Al(CH3CH(CH3)O)I* → AlI* + CH3CH(CH3)O* on the Al-terminated γ-TiAl(110) surface; RPBE//rev-vdW-DF2 (remark: this method puts whole depositions too far uphill); reaction energy relative to isolated adsorbed species, without coadsorbate interactions: 0.34 eV
the reaction CCHCHCC* → CHCHCC* + C* on Al/Rh-terminated RhAl(110); optB88-vdW//rev-vdW-DF2 (remark: not checked against measurements); reaction energy relative to isolated adsorbed species, without coadsorbate interactions: 1.32 eV
clean Mo(110), reaction RuO4 → RuO3* + O* (dissociative adsorption), surface supercell of 1.12 nm²; rev-vdW-DF2//r2SCAN+rVV10 (remark: not checked against measurements; other bonds change too); energy change on going from the separated reactants to the product: -9.25 eV
Ti(CH2)(CH3)* → Ti(CH3)* + CH2* on the Si-terminated TiSi(210) surface (b < c < a); RPBE//rev-vdW-DF2 (remark: this method puts whole depositions too far uphill); reaction energy relative to isolated adsorbed species, without coadsorbate interactions: 0.40 eV
TiH(NH2)(ads) → Ti(NH2)(ads) + H(ads) on TiN(100) with mixed N/Ti termination; optB88-vdW//rev-vdW-DF2 (remark: this method puts whole depositions too far uphill); reaction energy relative to isolated adsorbed species, without coadsorbate interactions: 1.35 eV
CCCCC(ads) → CCC(ads) + C2(ads) on Al-terminated theta-CuAl2(001); optB88-vdW//rev-vdW-DF2 (remark: not checked against measurements; the surface itself rearranges); reaction energy relative to isolated adsorbed species, without coadsorbate interactions: 0.29 eV
elementary step Ru(CH2CHCCH2)* + * → Ru* + CH2CHCCH2* on Ru(10-15); r2SCAN+rVV10//rev-vdW-DF2 (remark: this method puts whole depositions too far uphill); reaction energy relative to isolated adsorbed species, without coadsorbate interactions: -0.01 eV
bare W(110), reaction WCl5 → WCl5* (between the inhibitors) at a full inhibitor layer of bis(dimethylamino)dimethylsilane (bound by SiMe2(NMe2)2 → SiC4H12N* + C2H6N*; 1.3 per nm²), 1.48 nm² cell; optB88-vdW//r2SCAN+rVV10 (remark: not checked against measurements); ΔE_rxn (separated reactants → adsorbed products): -3.16 eV
amorphous Al2O3 with 7.2 OH per nm², reaction O-H* + Ru(cymene)(chd) → O-Ru(cymene)(chd·H)* (Ru(cymene)(chd) = (1,3-cyclohexadiene)(p-cymene)ruthenium), 1.11 nm² cell; ωB97M-V//r2SCAN+rVV10 (remark: not checked against measurements; one patch of a glass that a learned potential made; the slab has a lower form); ΔE_rxn (separated reactants → adsorbed products): -0.68 eV
model native oxide of W: a-WO3, 4.1 OH nm⁻², reaction [C4H9O3P]H* + MoCl5 → [C4H9O3P]MoCl4* + HCl at a full inhibitor layer of butylphosphonic acid (bound by BuPO3H2 + OH* → PC4H10O3* + H2O; 1.4 per nm²), supercell area of 1.46 nm²; r2SCAN+rVV10 (remark: not checked against measurements; a chelated product may be lower; one patch of a glass that a learned potential made); E(separated products) − E(separated reactants): 0.41 eV
the reaction CNH* → CN* + H* on Al/Sc-terminated Al3Sc(111); optB88-vdW//rev-vdW-DF2 (remark: not checked against measurements; the surface itself rearranges); reaction energy relative to isolated adsorbed species, without coadsorbate interactions: -0.57 eV
reaction Co(iPr-amd)2* → Co(CH3CH(CH2)NC(CH3)NCH(CH3)CH3)(iPr-amd)* + H* on Co(0001), iPr-amd: N,N'-diisopropylacetamidinate; rev-vdW-DF2 (remark: this method puts whole depositions too far uphill); reaction energy relative to isolated adsorbed species, without coadsorbate interactions: -0.56 eV